linear response in r2SCAN predicts that CaN<sub>3</sub>Ti<sub>2</sub> (space group Immm, #71) has an electron-phonon coupling λ of 0.38.
DFT (r2SCAN) gives Cd<sub>2</sub>HgMgS<sub>4</sub> (space group Pmn2<sub>1</sub>, #31) (carriers: holes, per-atom: 0.1) a superconducting temperature with 0.1 holes per atom in r2SCAN of 0.0 K, a superconducting temperature by anisotropic theory with 0.1 holes per atom in r2SCAN of 0.0 K, an electron-phonon coupling λ with 0.1 holes per atom in r2SCAN of 0.24 and a logarithmic mean energy of the phonons that couple with 0.1 holes per atom in r2SCAN of 7.7 meV.
Boltzmann equation in r2SCAN+rVV10 gives AgGaTe<sub>4</sub>Zn<sub>2</sub> (space group I-42m, #121) a share of the lattice thermal conductivity that is tunnelling between modes at 300 K by the Boltzmann equation in r2SCAN of 2.14 %, a ratio of the best direction's lattice thermal conductivity to the worst's at 300 K by the Boltzmann equation in r2SCAN of 1.07, a lattice thermal conductivity in its worst direction at 300 K by the Boltzmann equation in r2SCAN of 4.22 W/(m K), a mean width of the phonons, as a share of their frequency, at 300 K by the Boltzmann equation in r2SCAN of 1.45 % and a mean lattice thermal conductivity at 300 K by the Boltzmann equation in r2SCAN of 4.42 W/(m K).
DFT (r2SCAN) predicts that Cu<sub>4</sub>KSe<sub>3</sub> (space group P4/mmm, #123) has a product of λ and the phonons' mean square energy in r2SCAN, with any correction for spin-orbit coupling of 35 meV² and a logarithmic mean energy of the phonons that couple of 6.91 meV.
DFT (r2SCAN) gives LaPtSi2 (space group Cmcm) a volume of 20 Å³/atom.
r2SCAN, with independent particles gives NiPdSn4 (space group P4/mmm) a film's extinction coefficient k at 193 nm of 2.10, a film's refractive index n at 193 nm of 0.93 and a thickness for an optical density of 3 at 193 nm of 54 nm.
DFT (r2SCAN) predicts that BInNb<sub>2</sub> (space group P6<sub>3</sub>/mmc, #194) has a density of 7.83 g/cm³, an energy above competing phases of 19 meV/atom, a cohesive energy of 5.84 eV/atom and a states at Fermi level of 0.25 per eV per atom.
DFT (r2SCAN) predicts that the (001) surface of Ta3Be2 (space group P4/mbm) has a surface energy of 3.1 J/m2.
r2SCAN+rVV10 predicts that AuSe<sub>4</sub>Y<sub>5</sub> (space group I4/m, #87) has a shear modulus of 45 GPa and a Young's modulus of 113 GPa.
DFT (r2SCAN) gives HoPt<sub>2</sub>Si (space group Pnma, #62) a volume of 17 Å³/atom.
hybrid DFT (HSE06) gives KLaO<sub>7</sub>Ta<sub>2</sub> (space group Amm2, #38) a theoretical least direct gap of 4.10 eV, a density of 6.43 g/cm³ and an energy above competing phases of 34 meV/atom.
DFT (r2SCAN) predicts that B<sub>2</sub>C<sub>2</sub>Mg (space group Pnnm, #58) has a lattice thermal conductivity along a at 300 K by the Boltzmann equation in r2SCAN of 52.42 W/(m K), a lattice thermal conductivity along b at 300 K by the Boltzmann equation in r2SCAN of 12.36 W/(m K), a lattice thermal conductivity along c at 300 K by the Boltzmann equation in r2SCAN of 82.05 W/(m K), a free path beyond which half of the heat is carried at 300 K by the Boltzmann equation in r2SCAN of 21.9 nm, a mean lattice thermal conductivity with one isotope of each element at 300 K by the Boltzmann equation in r2SCAN of 56.28 W/(m K) and a share of the heat-carrying phonons' scattering that is by four-phonon collisions at 300 K by the Boltzmann equation in r2SCAN of 4.0 %.
r2SCAN+rVV10 predicts that ITaTe<sub>4</sub> (space group P-1, #2) has a theoretical Kane energy of the transition across the least direct gap of 0.11 eV and a theoretical height of the onset of absorption above the band gap of 0.22 eV.
DFT (r2SCAN) gives Ce3Pt3Sb4 (space group I-43d) (temperature: 600, carriers: electrons, doping: 19) an electronic permittivity, as AMSET was given it of 38.9.
DFT (r2SCAN) gives BCo<sub>3</sub> (space group Pnma, #62) a density of 8.43 g/cm³, an energy above competing phases of 36 meV/atom, a cohesive energy of 5.20 eV/atom and a states at Fermi level of 0.78 per eV per atom. When BCo3 (Pnma) is measured, the density is 8.131 g/cm³ (X-ray).
DFT (r2SCAN) predicts that LaPPd (space group P6<sub>3</sub>/mmc, #194) has a share of the positive part of the expansion at 300 K that modes with a negative Grüneisen parameter cancel, by r2SCAN of 0.00 % and a mean linear thermal expansion at 300 K in the full quasi-harmonic approximation by r2SCAN of 11.1 10⁻⁶/K.
DFT (r2SCAN) gives Al<sub>8</sub>CoZr<sub>2</sub> (space group P4/mmm, #123) an energy of formation of -0.5 eV/atom.
hybrid DFT (HSE06) gives CdGe<sub>2</sub>O<sub>5</sub> (space group P-1, #2) a theoretical band gap of 3.6 eV.
hybrid DFT (HSE06) predicts that O<sub>4</sub>SiSr<sub>2</sub> (space group Imma, #74) has a theoretical least direct gap of 4.81 eV.
DFT (r2SCAN) predicts that Rh<sub>2</sub>Si (space group Pnma, #62) has a spin polarisation of the current, negative for the minority spin of 0.00 %, a lowest plasma frequency of any direction of 2.87 eV, a highest plasma frequency of any direction of 3.45 eV, a resistivity times mean free path of 14.2 10⁻¹⁶ Ω m², a resistivity times mean free path, along the best axis of 11.7 10⁻¹⁶ Ω m² and a resistivity times mean free path, along the worst axis of 16.1 10⁻¹⁶ Ω m².
DFT (r2SCAN) gives Hf<sub>2</sub>N<sub>3</sub>Y<sub>2</sub> (space group R-3m, #166) a shear modulus of 128 GPa and a Young's modulus of 310 GPa.
DFT (r2SCAN) predicts that the ErHPo(11-22) surface (space group P-6m2, #187) (remark: 4f levels left out) has an ionization energy of 4.5 eV.
DFT (r2SCAN) predicts that the (211) surface of ScTaRu2 (space group Fm-3m) has a work function of 3.6 eV.
DFT (r2SCAN) gives the As<sub>2</sub>Ca<sub>2</sub>MnO<sub>2</sub>Zn<sub>2</sub>(105) surface (space group I4/mmm, #139) a surface energy of 0.7 J/m2.